[r²SCAN] amorphous InGaZnO4 of low density (5.24 g/cm³), O atom (bonded to 1 In, 1 Ga and 2 Zn; 3.52 Å from the defect) at an O vacancy (charge 0; the missing O was bonded to 1 Ga and 2 Zn; nearest metals Ga at 1.6 Å, Zn at 1.7 Å, Zn at 2.1 Å, Zn at 2.9 Å and Ga at 3.0 Å) (remark: not checked against measurements; a learned potential made the glass; includes a lasting rearrangement of the glass; with the core hole its sign may differ): initial-state O 1s core-level binding energy shift relative to the O average in the defect-free film = 0.14 eV, initial-state oxygen 1s core-electron binding energy minus that of the same atom without the defect = -0.13 eV